Calculated properties

With PBEsol, we obtain for Pt4VMnTi2 (Cmmm) (remark: doubtful) a near-Fermi-level density of states (DOS, window half-width ≈ 0.2 eV) of 0.858 states/eV per atom, a spin polarisation near the Fermi level of -16.79 %, a GH of 114.8 GPa, a VRH Young's modulus of 293.8 GPa, a largest single-site spin moment (m_max) of 3.129 μB and a Poisson's ratio νH in the Hill approximation of 0.280.
Calculations on ZnAu3Sc2 (P-3m1) with PBEsol yield a near-Fermi-level density of states (DOS, window half-width ≈ 0.2 eV) of 0.568 states/eV per atom, a Drude plasma energy ħω_p averaged over directions of 5.458 eV, an intraband plasma frequency ωp (E ∥ ab) of 5.367 eV, a ħω_p,c of 5.635 eV, a ⟨ρλ⟩ (orientational average) of 10.17 10⁻¹⁶ Ω m² and a basal-plane ρλ of 10.40 10⁻¹⁶ Ω m².
Calculations on Ga4BaSi3 (P4/mmm) (in the BaGa4Al3 lattice) with PBEsol yield a near-Fermi-level density of states (DOS, window half-width ≈ 0.2 eV) of 0.350 states/eV per atom.
With r2SCAN+SOC, we obtain for VNb2Si2 (P4/mbm) a near-Fermi-level density of states (DOS, window half-width ≈ 0.2 eV) of 0.673 states/eV per atom.
With optB86b-vdW, we obtain for SnAu4Pd (C2/m) (+1.5% (010) biaxial strain) a near-Fermi-level density of states (DOS, window half-width ≈ 0.2 eV) of 0.356 states/eV per atom.
With BEEF-vdW, we obtain for CaRuCoAs2 (I-4m2) a near-Fermi-level density of states (DOS, window half-width ≈ 0.2 eV) of 0.436 states/eV per atom.
With MS-B86bl, we obtain for ZnPdPtZr (Imm2) a near-Fermi-level density of states (DOS, window half-width ≈ 0.2 eV) of 0.543 states/eV per atom and a Fermi-surface average of vF of 5.207 10⁵ m/s.
Calculations on NiSc (Pm-3m) with LDA yield a near-Fermi-level density of states (DOS, window half-width ≈ 0.2 eV) of 0.627 states/eV per atom and a Fermi-surface average of vF of 6.219 10⁵ m/s.
Calculations on Sc2HfIr2 (P-3m1) with TM yield a near-Fermi-level density of states (DOS, window half-width ≈ 0.2 eV) of 0.598 states/eV per atom.
Calculations on ordered SnS0.5Te1.5 (Cm) with rVV10 yield a near-Fermi-level density of states (DOS, window half-width ≈ 0.2 eV) of 0.301 states/eV per atom.
Calculations on V3Ti2CN4 (P-6m2) with PBEsol+SOC yield a near-Fermi-level density of states (DOS, window half-width ≈ 0.2 eV) of 0.512 states/eV per atom, a largest single-site spin moment (m_max) of 0.307 μB and a magnitude of the largest atomic orbital magnetic moment of 0.004 μB.
Calculations on NiRuCaO6 (P312) (in the BaRuNiO6 lattice) with HSE06 (remark: doubtful: the run may have ended in a false, metastable or unconverged electronic or spin state) yield a near-Fermi-level density of states (DOS, window half-width ≈ 0.2 eV) of 0.181 states/eV per atom.